Simulation summary

Formula & Space group & Method & Energy relative to the P-4m2 order [meV/atom] \\
\hline
AlInSb$_2$ & Ima2 & DFT (LDA) & 2.995 \\